First-principles data

Formula, Symmetry, Case, Method, Remark, Result
clean Ru(0001), -, "band of the skeletal bend at N bonded to two C and two Ru (mixed with the antisymmetric Ru-N stretch of N bonded to two C and two Ru; the 2nd highest in wavenumber of 3 such; one mode per cell) at the reacting site before the step NMe2* → NMe* + CH3* (earlier: NMe2 is adsorbed alone), simulation cell of 1.0 nm²", rev-vdW-DF2, such values missed their lab check in r2SCAN+rVV10, harmonic frequency 402 cm^-1
NiSi2, Fm-3m, "Ti diffusion by exchange with a vacancy, Ni-site substitutional–vacancy pair, vacancy also on the Ni site", r2SCAN, this method missed its lab check; an upper bound, Q at fixed vacancy concentration 1.62 eV
reaction NH2* → NH* + H* on Mo(321) precovered with 14.4 NH per nm², -, A = 1.11 nm², harmonic transition-state theory on RPBE//rev-vdW-DF2, "the barrier may be too high, as the path starts above the reactants' lowest state; the layer rearranges into a higher form than its reference, and a lower one may exist; the search may have missed a lower arrangement of the layer", "base-10 logarithm of the forward reaction rate constant in s⁻¹ at 200 °C -4.1; base-10 logarithm of the forward reaction rate constant in s⁻¹ at 300 °C -1.1; base-10 logarithm of the forward reaction rate constant in s⁻¹ at 400 °C 1.0; log10 of the reverse rate coefficient in s⁻¹ per surface site at 300 °C, for unit coverages of the reacting species -1.2"
gaseous PdI, -, name: palladium monoiodide, binary-encounter-Bethe (BEB) theory on G0W0 levels//ωB97X-D3(BJ), not checked against measurements, electron-impact TICS at 70 eV 12.4 Å²; electron-impact TICS at 100 eV 11.8 Å²; electron-impact TICS at 200 eV 9.15 Å²; electron-impact TICS at 500 eV 5.35 Å²; electron-impact TICS at 1000 eV 3.24 Å²
"indium zinc oxide (amorphous, 1 In per 5 Zn)", -, "O atom (bonded to 4 Zn; 2.66 Å from the defect) at an O vacancy (charge +2; the missing O was bonded to 4 Zn; nearest metals Zn at 1.9 Å, Zn at 2.0 Å, Zn at 2.1 Å, Zn at 2.9 Å and Zn at 3.3 Å)", LAK on r2SCAN geometries, such values missed their lab check; a learned potential made the glass, ¹⁷O NMR quadrupolar coupling parameter C_Q -1.61 MHz
regular arsenic-arsenic bond near the interface of Al2O3 with the arsenic-terminated (001) face of GaAs, -, "1.5 Å into the GaAs from interface 2, the lower As-terminated (001) face of GaAs against Al2O3, total charge +1, reaction: among the atoms of As-H-As, a step that breaks As-H, As-As and O-Al and forms As-As, As-Al and O-H", HSE06, "one path at one site in one model; a more direct path may be much lower; an end point may not be fully relaxed; more than one step, with one saddle converged; not checked against measurements", forward reaction barrier 2.44 eV
the reaction AlH2(CH3)* → AlH2* + CH3* on Al-terminated NiAl(100), -, -, rev-vdW-DF2, this method puts whole depositions too far uphill, "energy change of the surface reaction, each species adsorbed on its own -0.07 eV"
the gas-phase dissociative ionization e⁻ + CrO2H(NMe2) → CrO2H⁺ (rearranged) + NMe2 + 2 e⁻, -, -, PBE0-D3(BJ)//ωB97X-D3(BJ), not checked against measurements; the double hybrid and the other functionals disagree, thermochemical onset at 0 K 10.22 eV
"amorphous multicomponent oxide with In, Ga and Zn cations in a mole ratio of 5:1:6", -, "Ga atom (bonded to 4 O; 3.85 Å from the defect) at interstitial H (charge -1; as H on metal; nearest metals Zn at 1.6 Å, Zn at 1.7 Å, In at 3.1 Å, In at 3.4 Å and Zn at 3.4 Å)", LAK on r2SCAN geometries, "such values missed their lab check; a learned potential made the glass; usually not the lowest form at this charge; includes a lasting rearrangement of the glass; the sign means little, as η is near 1", ⁷¹Ga quadrupolar coupling constant C_Q -13.9 MHz
the reaction Si2H6* → SiH3SiH2* + H* on Si-terminated Mo3Si(110) precovered with 5.9 I per nm², -, 1.35 nm² cell, harmonic transition-state theory on r2SCAN+rVV10//rev-vdW-DF2, the same calculation in rev-vdW-DF2 missed its lab check on clean surfaces' barriers; getting through the layer probably has a higher barrier, "log10 of the reverse rate coefficient in s⁻¹ per surface site at 300 °C, for unit coverages of the reacting species 10.5; decadic logarithm of the reactive sticking coefficient at 300 °C in the absence of blocking by the layer -5.0"
zinc-blende GaAs, F-43m, "C-vacancy pair (C_As–v_Ga), overall spin moment 1 μB when the defect charge is -1, 2 μB when it is -2, metastable arrangement when it is -1", HSE06, "may be a broken-symmetry spin state; the pair isn't bound at some charges; from an extrapolated curve; such barriers missed their lab check, and real ones can be far lower", "Marcus barrier height for electron trapping at the defect with charge -1 0.97 eV; classical hole-capture energy barrier from the crossing of the configuration-coordinate curves, initial charge -2 0.08 eV; Marcus barrier for hole capture in charge state -2 0.04 eV"
"indium zinc oxide (amorphous, 1 In per 2 Zn)", -, "Zn atom (bonded to 4 O; to 5 O without the defect; 3.54 Å from the defect) at an O vacancy holding one H (charge +1; as H on metal; the missing O was bonded to 1 In and 3 Zn; nearest metals Zn at 1.9 Å, Zn at 2.0 Å, In at 2.3 Å, Zn at 2.6 Å and Zn at 3.4 Å)", LAK on r2SCAN geometries, such values missed their lab check; a learned potential made the glass, ⁶⁷Zn quadrupole coupling constant (C_Q) -23.9 MHz
NH3* + F* → NH2* + HF* step on the (101) facet of θ-phase CuAl2 with Al/Cu termination, -, -, optB88-vdW//rev-vdW-DF2, the same calculation in rev-vdW-DF2 missed its lab check; a lower minimum lies just before the saddle, transition-state energy relative to the separately adsorbed reactants 1.36 eV
As_Ga centre near the interface of HfO2-capped GaAs(110), -, "1.1 Å into the GaAs from interface 2, the lower (110) face of GaAs against HfO2, at a site bonded to 3 As + 1 O, Fermi level at the VBM of GaAs, against grey As and α-Ga", r2SCAN, one site in one model; not checked against measurements, E_f (q = +2) 2.53 eV; E_f (q = +1) 2.41 eV; E_f (q = 0) 2.07 eV
β-phase ZrF4(100) with a single added ZrF4 unit, -, "ligand transfer F* + AlCl(CH3)2 → Cl* + AlF(CH3)2, which hands Cl to the added Zr atom (originally bonded to 6 F; already with 1 Cl in place of as many F), cell area 1.54 nm²", HSE06-D3(BJ)//r2SCAN+rVV10, not checked against measurements, "energy of adsorption before the reaction step (negative if bound) -1.58 eV; reaction energy from the separated reactants to the separated products 0.24 eV; ΔE from separated reactants to adsorbed products, prior to desorption -1.43 eV; energy of the desorbed gaseous product relative to its adsorbed state 1.67 eV; ΔE (separated reactants → separated products, most stable surface structure found) 0.05 eV"
"rearranged form of fluorinated monoclinic HfO2(-111), with F, then modified (O replaced by 2 F: 1.5 per nm²)", -, "recoil ejection of HfF5 from the surface, kick away from the surface along its normal, on HfF5 as a whole incl. bridging ligands, 2 Hf-O, 1 Hf-F and 5 F-Hf anchoring bonds, Hf 3.77 Å below the topmost atom, 1.31 nm² cell, 0 K", PBEsol on r2SCAN geometries, not checked against measurements, frozen-fragment dissociation energy for loss of neutral HfF5 14.26 eV
stibnite Sb2S3, Pnma, "Co interstitial defect (Co_i), μi = μi(pure element) for every species", HSE06, a lower state may be missing; an unsure finite-size correction; a hybrid suits this metal reservoir poorly; not checked against measurements, energy of formation for net charge -5 with the electron chemical potential at the VBM 7.98 eV
clean hexagonal La2O3(0001), -, "etch step SOCl2(g) → Cl (on 2 La) + SOCl (on 1 La and 1 O), with the surface's La-O formed (SOCl2 breaking its S-Cl bond), in-plane cell area of 1.20 nm²", r2SCAN+rVV10, the saddle covers only a later part of the step; so low a frequency is only rough, TS imag. freq. (lower limit) 70 cm^-1
shorted capacitor of wurtzite Al0.67Sc0.33N (0001) on Mo(110) and under W(110), -, "8 cation planes thick, ordered alloy with zigzag chains of the rarer cation, bcc Mo and bcc W strained to fit the film, abrupt single-domain model, polarized toward the top interface, planes counted from the interface that the polarization points away from", r2SCAN+rVV10, not checked against measurements, out-of-plane polar cation–anion displacement δz in cation plane 7 0.52 Å; out-of-plane polar cation–anion displacement δz in cation plane 8 0.55 Å
amorphous In-Ga oxide (In:Ga = 2:1), -, "In atom (bonded to 5 O; 2.84 Å from the defect) at interstitial H (charge +1; as a hydroxyl; nearest metals Ga at 2.5 Å, In at 2.7 Å, In at 2.8 Å, Ga at 3.1 Å and In at 3.1 Å)", r2SCAN, "such values missed their lab check, which had only other elements; a learned potential made the glass; includes a lasting rearrangement of the glass", ¹¹⁵In nuclear quadrupole coupling constant (C_Q) -220 MHz; EFG asymmetry parameter η 0.19
BN, F-43m, "Mg on B's site next to a vacancy of N, charge -1, spin 1/2, about Cs symmetry, nucleus: B with 3 N at 1.52 to 1.61 Å, 2.75 Å from the atom with the most spin, mean of 2 alike", PBEsol on HSE06 geometries, -, isotropic hyperfine parameter a for ¹¹B 48.4 MHz; dipolar hyperfine coupling T of ¹¹B (A∥ = a_iso + 2T) 5.99 MHz; nuclear quadrupole coupling constant of ¹¹B -0.70 MHz; N↑ − N↓ in the atom's Voronoi cell 0.086 electrons
diamond(100)-(2×1) with each dimer atom capped by one H, -, "etch step (*C)2(*CH)CH + H2O(g) → (*C)2(*CH)C(OH) + H2(g) (H2O replacing H), in-plane cell area of 1.01 nm²", r2SCAN+rVV10, this method missed its lab check on barriers, "Ea (from the adsorbed state) 4.43 eV; relative TS energy (separated reactants = 0) 4.30 eV; transition-state energy relative to the adsorbed products 3.57 eV; overall energy barrier (largest increase from any state to a subsequent one, including desorption) 4.43 eV"
the first transition state in the aqueous cleavage of the Si-B bond of SiF3-BH3⁻ (a cluster model of boron-doped silicon) by F⁻, -, "3 further explicit waters, etchant at 1 mol/L, associative path; at this point: Si-O forms and H transfer", ωB97M-V/SMD//B3LYP-D4, continuum solvation is poor at so high a charge, Wiberg bond index (WBI) for the Si-B bond to the departing group 0.97; intrinsic atomic orbital (IAO) charge on the Si center 1.69 e; leaving B atom charge (IAO) -0.83 e; forming-bond Si–O Wiberg index 0.35
bixbyite In2O3, Ia-3, "Mo on In's site, charge +2, spin 1/2, on the In site with 6 O at a mean 2.19 Å, about C2 symmetry, nucleus: In with 6 O at 2.10 to 2.44 Å, 3.44 Å from the atom with the most spin, mean of 2 alike", HSE06, the isotropic part lacks core polarization, "¹¹⁵In isotropic hyperfine constant 33.0 MHz; axial component of the ¹¹⁵In hyperfine tensor, (A∥ − a_iso)/2 0.58 MHz"